monoclinic HfO2 (P21/c), N on O's site next to Si on Hf's site, charge +2, spin 1/2, on the O site with 3 Hf at a mean 2.08 Å, about C1 symmetry, nucleus: Hf with 6 O at 2.04 to 2.24 Å and 1 N at 2.22 Å, 2.22 Å from the atom with the most spin by HSE06 (remark: the isotropic part lacks core polarization) → ¹⁷⁷Hf Fermi contact hyperfine interaction -10.5 MHz, axial hyperfine constant b of hafnium-177 with A∥ = a + 2b -0.61 MHz